Calculated properties

According to r2SCAN+U, triclinic K2MoSi3O9 (space group P-1, No. 2) (remark: the magnetic order is undecided) has a magnetic moment per atom of 0.1 Bohr magnetons per atom.
At the r2SCAN level, orthorhombic PbSnO4 (space group Pbcn, No. 60) shows a magnetic moment per atom of 0.0 Bohr magnetons per atom.
At the r2SCAN level, tetragonal Pa3Pt (space group P42/mcm, No. 132) shows a magnetic moment per atom of 0.3 Bohr magnetons per atom.
At the r2SCAN level, monoclinic CaMgAl2Si2N6 (space group P21, No. 4) shows a magnetic moment per atom of 0.0 Bohr magnetons per atom.